Simulation summary

crystal	space group	system	theory	remark	result
WMoS4	P-6m2, No. 187	under +5.4% shear between [1-100] and [0001]	GFN1-xTB (tight binding)	doubtful: it relaxed to a cell whose proportions differ from the given one's by over 8%	orientationally averaged effective hole mass (harmonic average) 0.710 m_e; elastic strain energy 1.261 meV/atom; tangential stress 0.332 GPa
Ge13Si	R3m, No. 160	(10-10) plane strained biaxially by -3%	r2SCAN	-	theoretical E_g^dir 0.256 eV
GeSe	-	atomically thin sheet	HSE06	-	ionization energy 4.47 eV
Au2BiSbS4	Cc, No. 9	ε_[001] = +0.5%, uniaxial	PBE	-	atomic volume 34.0 Å^3/atom